Calculated properties

According to r²SCAN+rVV10 shifted to the HSE06 gap, rhombohedral HgGa2I2 (space group #166) has a refractive index perpendicular to the c axis at 589 nm of 5.32 and a refractive index at 589 nm for light polarized along c of 3.77.
At the DFT-r2SCAN level, tetragonal ScPt5Ga (space group #123) shows a C11 of 292 GPa, a C12 of 169 GPa, a C13 of 154 GPa, a C33 of 258 GPa, a C44 of 92.2 GPa and a C66 of 118 GPa.
At the r²SCAN+U level, triclinic KVHBP2O9 (space group #2) shows a C44 of 47.9 GPa, a C55 of 44.0 GPa, a C66 of 46.4 GPa, a C14 of -9.9 GPa, a C15 of 0.0 GPa and a C16 of -0.7 GPa.
At the DFT-r2SCAN level, Sr2Au6Si3 (space group P-62m) shows an interband imaginary permittivity ε″ at 3 eV of 8.2 and an interband imaginary permittivity ε″ at 5 eV of 5.6.
According to DFT-r2SCAN, rhombohedral BaSnF4 (space group #166) has a n(F 2p) per atom summed over filled states of 5.7 and a VBM-referenced center of mass of the occupied F 2p partial DOS of -3.44 eV.
At the DFT-r2SCAN level, orthorhombic BaPt3Al5 (space group #63) shows an ε1 at 633 nm of -8.4 and an ε2 at 633 nm of 11.
At the DFT-HSE06 level, monoclinic Sr2CuF8 (space group #12) shows a computed E_gap of 0.00 eV.
At the r²SCAN with spin–orbit coupling level, ThVO4F (space group C2/m) shows an electronic band gap at the r2SCAN+SOC level of 3.49 eV.
According to r²SCAN+U, orthorhombic V2O(PO4)2 (space group #62) has a DOS effective mass md* of the conduction band of 17 m_0, an effective density of states for electrons at T = 300 K of 1.7e+21 cm^-3, an energy of the next same-spin conduction band above the lowest conduction band of 0.00 eV, a separation between Ec↑ and Ec↓ of 0.88 eV, a valence-band hole effective mass of 22 m_0 and a density-of-states mass md* for holes of 11 m_0.
At the DFT-r2SCAN level, orthorhombic Zr6FeNi (space group #38) shows a zirconium 4d density of states at the Fermi energy per eV per zirconium atom of 1.00, an iron 3d density of states at the Fermi energy per eV per iron atom of 0.56 and a nickel 3d density of states at the Fermi energy per eV per nickel atom of 0.37.
At the DFT-r2SCAN level, monoclinic Sr(BrO3)2·H2O (space group #15) shows an effective mass of electrons of 1.40 m_0.
At the DFT-r2SCAN level, monoclinic LaPtO3 (space group #12) shows a shear elastic modulus of 44.1 GPa, an elastic modulus of 121 GPa, a ν of 0.38, a theoretical density of 9.32 g/cm^3, a bulk modulus −V(∂P/∂V) of 156 GPa and a universal anisotropy of 3.6.
At the DFT-r2SCAN level, monoclinic K3NpV2S6 (space group #12) shows a Fermi-level DOS including spin-orbit effects of 0.57 per eV per atom.
According to r²SCAN+rVV10, monoclinic C10H10Cl2N2 (space group #15) has an E above hull of 222 meV per atom, a cohesive energy Ec of 4.85 eV atom⁻¹ and a theoretical density of 1.58 g/cm^3.
At the DFT-r2SCAN level, hexagonal Hf2Co3Ru (space group #194) shows a magnitude of the Hf spin magnetic moment with spin-orbit coupling of 0.16 Bohr magnetons and a magnitude of the Co spin magnetic moment with spin-orbit coupling of 1.46 Bohr magnetons.
According to r²SCAN+rVV10 shifted to the HSE06 gap, monoclinic RbLiSnS2 (space group #12) has a computed onset energy in excess of the band gap Eg of 0.54 eV, an optical absorption edge at 10 μm⁻¹ (direct transitions only) of 3.19 eV, a direct optical absorption coefficient α at λ = 589 nm of 0.00 per μm and an ideal solar conversion efficiency of a 0.5 micron thick PV cell without phonon-assisted absorption of 9.3 %.